- initially bare Ru(10-10), after adsorbing 4.4 O per nm², 0.92 nm² cell: RPBE//r2SCAN+rVV10 (remark: r2SCAN+rVV10 missed its lab check on level shifts; r2SCAN+rVV10's magnetism here may be an artefact) vacuum level relative to the Fermi level 5.12 eV, work function change relative to the unmodified surface 0.56 eV
- gas-phase reaction CH3CH2OH + Si(O)(OSiH3)3 → CH3CHOH + Si(OH)(OSiH3)3, second reactant: a molecular model of a non-bridging oxygen, which is an Si-O radical; surface modeled: silica: ωB97X-D3(BJ) newly formed O–H bond distance in product 2 0.96 Å, O–H Mayer bond order in the second product (new bond) 0.93, Hirshfeld charge of the reaction-site O atom in the second product -0.31 e